DFT results

According to HSE12s, Ta2NbWCu2 (Cmmm) has a density of states within about 0.2 eV of the Fermi energy of 0.449 states/eV per atom. At the HISS level, Nb<sub>5</sub>Cr intermetallic (Cmmm, orthorhombic) shows a density of states within about 0.2 eV of the Fermi energy of 0.906 states/eV per atom. At the r²SCAN level, calcium palladium gallium germanide (CaPdGaGe) (R3m, rhombohedral) shows a density of states within about 0.2 eV of the Fermi energy of 0.418 states/eV per atom, a mean Fermi velocity ⟨v<sub>F</sub>⟩ of 6.169 10⁵ m/s, a free-carrier plasma energy averaged over all directions of 4.985 eV, a ħω_p,ab of 5.365 eV, a c-axis Drude plasma frequency of 4.122 eV and a ρ × λ (directional average) of 14.27 10⁻¹⁶ Ω m². According to r²SCAN, ruthenium platinum oxide (RuPtO<sub>4</sub>) (Cmmm, orthorhombic) has a density of states within about 0.2 eV of the Fermi energy of 0.587 states/eV per atom. According to LDA, PdGa<sub>2</sub> intermetallic (Fm-3m, cubic) has a density of states within about 0.2 eV of the Fermi energy of 0.361 states/eV per atom, a mean Fermi velocity ⟨v<sub>F</sub>⟩ of 11.09 10⁵ m/s, a modulus of rigidity (Hill average) of 19.49 GPa, a VRH Young's modulus of 55.45 GPa, a c<sub>11</sub> of 136.5 GPa and a c<sub>12</sub> of 110.6 GPa. At the r²SCAN level, Ag<sub>2</sub>Zn<sub>3</sub> intermetallic (R-3m, rhombohedral) shows a density of states within about 0.2 eV of the Fermi energy of 0.205 states/eV per atom. According to LDA, SrZrAg<sub>2</sub> intermetallic (P4/mmm, tetragonal) has a density of states within about 0.2 eV of the Fermi energy of 1.051 states/eV per atom and a mean Fermi velocity ⟨v<sub>F</sub>⟩ of 2.735 10⁵ m/s. According to HISS, TaNbCS2 (C2/m) (on the lattice of TaNbCSe2) has a density of states within about 0.2 eV of the Fermi energy of 0.231 states/eV per atom.